First-principles data

calcium lead tin selenide CaPb$_2$SnSe$_4$ (P2/m) by HSE06 hybrid DFT => calculated VBM–CBM gap 0.4 eV
barium gallium hydride Ba$_5$Ga$_6$H$_2$ (P-3c1) by HSE06 hybrid DFT => calculated VBM–CBM gap 0.8 eV
cesium indium bromide Cs$_3$InBr$_6$ (P4$_2$/m) by HSE06 hybrid DFT => calculated VBM–CBM gap 3.8 eV
Ca2MgZn3 (R-3m) by r2SCAN meta-GGA => calculated VBM–CBM gap 0.0 eV
Y6AlSe4 (Cmcm) by r2SCAN+rVV10 => calculated VBM–CBM gap 0.0 eV
strontium palladium phosphide SrPd$_2$P$_3$ (P2$_1$/c) by HSE06 hybrid DFT => calculated VBM–CBM gap 0.6 eV
calcium gallium bromide CaGa$_2$Br$_6$ (R3) by HSE06 hybrid DFT => calculated VBM–CBM gap 4.1 eV
Sr₆YMn(BO₃)₆ (P1̄, no. 2) by HSE06 hybrid DFT => calculated VBM–CBM gap 3.0 eV
Fr2PuO3 (Cmc21) by HSE06 hybrid DFT => calculated VBM–CBM gap 3.1 eV
Li$_2$AgBr$_2$Cl (Cmc2$_1$) by HSE06 hybrid DFT => calculated VBM–CBM gap 4.6 eV
TlFeO₂Br₂ (Pmm2) by r2SCAN+U+rVV10 => calculated VBM–CBM gap 1.8 eV
ScSbO$_4$ (C2/c) by HSE06 hybrid DFT => calculated VBM–CBM gap 4.3 eV
Ca$_2$GeAs$_2$ (P2$_1$/c) by HSE06 hybrid DFT => calculated VBM–CBM gap 0.9 eV
LiAg$_2$AsSe$_4$ (I-4) by HSE06 hybrid DFT => calculated VBM–CBM gap 1.3 eV
Sr3CaSe4 (Cmmm) by GW (G0W0 from r2SCAN) => calculated VBM–CBM gap 4.0 eV
Cu$_2$NiGeO$_4$ (P2/m) by HSE06 hybrid DFT => calculated VBM–CBM gap 2.3 eV
SrCe$_2$PN$_5$ (I4/mcm) by r2SCAN meta-GGA => calculated VBM–CBM gap 0.6 eV
Cs2PtC2 (P-3m1) by HSE06 hybrid DFT => calculated VBM–CBM gap 1.9 eV
barium manganese hafnium telluride Ba$_2$MnHfTe$_5$ (Cmc2$_1$) by HSE06 hybrid DFT => calculated VBM–CBM gap 0.8 eV
indium selenide InSe$_3$ (P1) by GW (G0W0 from r2SCAN) => calculated VBM–CBM gap 1.7 eV
RaLaCrTiO6 (F-43m) by HSE06 hybrid DFT => calculated VBM–CBM gap 3.4 eV
C24H30Cl2N6Pd (P-1) by r2SCAN+rVV10 => calculated VBM–CBM gap 3.3 eV
Na$_2$ZrTeS$_2$ (C2/m) by r2SCAN meta-GGA => calculated VBM–CBM gap 1.2 eV
La$_2$GeMoO$_8$ (I-4) by HSE06 hybrid DFT => calculated VBM–CBM gap 3.9 eV
cesium sodium thallium chloride Cs$_2$NaTlCl$_4$ (P2/m) by HSE06 hybrid DFT => calculated VBM–CBM gap 4.5 eV
rubidium thallium lanthanum oxide Rb$_4$TlLa$_3$O$_8$ (R-3m) by HSE06 hybrid DFT => calculated VBM–CBM gap 2.5 eV
calcium hexafluorotitanate (Fm-3m) by HSE06 hybrid DFT => calculated VBM–CBM gap 7.1 eV
La$_6$Ti$_3$O$_5$Se$_9$ (C2/m) by HSE06 hybrid DFT => calculated VBM–CBM gap 0.3 eV
potassium yttrium titanium oxide KYTiO$_4$ (Pbcm) by HSE06 hybrid DFT => calculated VBM–CBM gap 4.0 eV
CaCr2F10 (C2) by HSE06 hybrid DFT => calculated VBM–CBM gap 3.5 eV
barium chromium hydride Ba$_2$CrH$_7$ (C2/c) by r2SCAN meta-GGA => calculated VBM–CBM gap 3.2 eV
C$_3$H$_8$NNaO$_6$S (P2$_1$/c) by HSE06 hybrid DFT => calculated VBM–CBM gap 7.0 eV